First-principles data

formula & space group & system & theory & remark & result \\
\hline
protolytic elimination of CH₄ from BH₂CH₃ + H₂ to form BH₃ in the gas phase & - & - & transition-state theory with Eckart tunneling on PBE0-D3(BJ)//ωB97X-D3(BJ) & the same calculation in ωB97M-V missed its lab check on rates & log10 of the high-pressure-limit rate constant (cm³ molecule⁻¹ s⁻¹) at 100 °C -19.9; log10 of the high-pressure-limit rate constant (cm³ molecule⁻¹ s⁻¹) at 200 °C -18.4; log10 of the high-pressure-limit rate constant (cm³ molecule⁻¹ s⁻¹) at 300 °C -17.4; log10 of the high-pressure-limit rate constant (cm³ molecule⁻¹ s⁻¹) at 400 °C -16.7 \\
3C-silicon carbide & F4̄3m, No. 216 & cobalt-on-carbon substitution, spin-1/2 defect with net charge +2, off-site Co in a vacancy-interstitial-type geometry & r²SCAN & - & Co displacement from the ideal lattice site 1.36 angstrom \\